First-principles data

Formula & Space group & Case & Functional & Remark & Result \\
\hline
rutile TiO2 & P42/mnm & Mg on Ti's site, net spin 1 μB at charge -1 and 0 μB at charge -2 & HSE06 & one charge is never the lowest (negative U); depends on the cell's size; from an extrapolated curve; such barriers missed their lab check, and real ones can be far lower & Marcus electron-capture barrier, q = -1 0.51 eV \\
gallium mononitride & - & Sc_Ga-F_i complex, net spin 1 μB at charge 0 and 0 μB at charge -1 & HISS & one charge is never the lowest (negative U); one vibration describes it poorly; from an extrapolated curve; such barriers missed their lab check, and real ones can be far lower & Marcus electron-capture barrier, q = 0 0.31 eV; classical activation energy for hole capture at charge -1, from the CC diagram 0.04 eV; Marcus barrier height for hole trapping at the defect with charge -1 0.09 eV \\
monoclinic HfO2 & P21/c & Mg on Hf's site next to a vacancy of O, on the O site with 3 Hf neighbours at a mean 2.08 Å, net spin 0 μB at charge +2 and 1 μB at charge +1 & HISS & one charge is never the lowest (negative U); the carrier changes its orbital on the way; one vibration describes it poorly; the host also self-traps holes; from an extrapolated curve; such barriers missed their lab check, and real ones can be far lower & Marcus barrier height for hole trapping at the defect with charge +1 0.33 eV \\
β-Ga2O3 & C2/m & N on O's site next to a vacancy of Ga, on the Ga site with 4 O neighbours at a mean 1.84 Å and the O site with 3 Ga neighbours at a mean 1.87 Å, net spin 2 μB at charge 0 and 1 μB at charge -1 & HSE06 & one charge is never the lowest (negative U); the host also self-traps holes; such barriers missed their lab check, and real ones can be far lower & Marcus barrier height for hole trapping at the defect with charge -1 0.27 eV \\
diamond cubic Si & Fd-3m & O on Si's site, net spin 1 μB at charge +1 and 0 μB at charge 0 & r²SCAN & it has rearranged away from the named sites; a lower electronic state was found; other motions may carry the capture; one charge would lose its carrier to a band; from an extrapolated curve; such barriers missed their lab check, and real ones can be far lower & Marcus electron-capture barrier, q = +1 0.26 eV \\
bixbyite In2O3 & Ia-3 & Ir on In's site, on the In site with 6 O neighbours at a mean 2.18 Å, net spin 1 μB at charge +1 and 0 μB at charge 0 & r²SCAN & the carrier changes its orbital on the way; the host also self-traps holes; such barriers missed their lab check, and real ones can be far lower & Marcus barrier height for hole trapping at the defect with charge 0 0.38 eV \\
Si2N2O & Cmc21 & O on N's site, net spin 0 μB at charge -1 and 1 μB at charge -2, in a metastable form at charge -1 & r²SCAN & one charge is never the lowest (negative U); from an extrapolated curve; such barriers missed their lab check, and real ones can be far lower & Marcus electron-capture barrier, q = -1 0.29 eV; Marcus barrier height for hole trapping at the defect with charge -2 1.46 eV \\
hexagonal La2O3 & P-3m1 & Ni on La's site, net spin 5 μB at charge +2 and 4 μB at charge +1 & r²SCAN & the same atoms are lower as another defect; the spin is unsure; the host also self-traps holes; from an extrapolated curve; such barriers missed their lab check, and real ones can be far lower & Marcus barrier height for hole trapping at the defect with charge +1 0.09 eV \\
indium gallium zinc oxide & P2/m, monoclinic & W_In-V_Ga complex, with its cations ordered, on the In site with 6 O neighbours at a mean 2.19 Å, net spin 0 μB at charge 0 and 1 μB at charge -1, in a metastable form at charge 0 & r²SCAN & the same atoms are lower as another defect; one charge would lose its carrier to a band; from an extrapolated curve; such barriers missed their lab check, and real ones can be far lower & Marcus electron-capture barrier, q = 0 0.40 eV; Marcus barrier height for hole trapping at the defect with charge -1 0.35 eV \\
β-Si3N4 & P63/m & Tc on Si's site, net spin 0 μB at charge -1 and 1 μB at charge -2 & HSE06 & the carrier changes its orbital on the way; such barriers missed their lab check, and real ones can be far lower & Marcus electron-capture barrier, q = -1 0.01 eV \\
low quartz (silicon(IV) oxide) & - & P_Si-P_Si complex, net spin 1 μB at charge -1 and 0 μB at charge -2, in a metastable form at charge -1 & DD-r2SCAN & one charge is never the lowest (negative U); one vibration describes it poorly; other motions may carry the capture; such barriers missed their lab check, and real ones can be far lower & Marcus electron-capture barrier, q = -1 0.18 eV \\
3C-carborundum & F-43m, cubic & W_Si center, net spin 0 μB at charge +2 and 1 μB at charge +1 & DD-r2SCAN & such barriers missed their lab check, and real ones can be far lower & Marcus electron-capture barrier, q = +2 0.85 eV; classical activation energy for hole capture at charge +1, from the CC diagram 0.58 eV; Marcus barrier height for hole trapping at the defect with charge +1 0.57 eV \\
rutile tin(IV) oxide & P4_2/mnm, tetragonal & C_O center, net spin 1 μB at charge +5 and 0 μB at charge +4, in a metastable form at charge +4 & r²SCAN & it has rearranged away from the named sites; one charge is never the lowest (negative U); the same atoms are lower as another defect; an unsure charge correction; from an extrapolated curve; such barriers missed their lab check, and real ones can be far lower & Marcus electron-capture barrier, q = +5 0.15 eV; Marcus barrier height for hole trapping at the defect with charge +4 0.05 eV \\
zinc monoxide & - & Mo_Zn center, net spin 0 μB at charge +4 and 1 μB at charge +3 & HISS & an unsure charge correction; such barriers missed their lab check, and real ones can be far lower & Marcus electron-capture barrier, q = +4 0.53 eV; classical activation energy for hole capture at charge +3, from the CC diagram 0.08 eV; Marcus barrier height for hole trapping at the defect with charge +3 0.08 eV \\
hafnon (hafnium(IV) silicate) & - & Sb_Hf center, net spin 0 μB at charge +1 and 1 μB at charge 0 & HISS & one charge is never the lowest (negative U); such barriers missed their lab check, and real ones can be far lower & Marcus electron-capture barrier, q = +1 1.22 eV; classical activation energy for hole capture at charge 0, from the CC diagram 1.49 eV; Marcus barrier height for hole trapping at the defect with charge 0 1.07 eV \\
gallium monoarsenide & - & As_Ga-V_Ga complex, net spin 1 μB at charge 0 and 0 μB at charge -1 & HISS & the carrier changes its orbital on the way; such barriers missed their lab check, and real ones can be far lower & Marcus electron-capture barrier, q = 0 0.75 eV; Marcus barrier height for hole trapping at the defect with charge -1 0.04 eV \\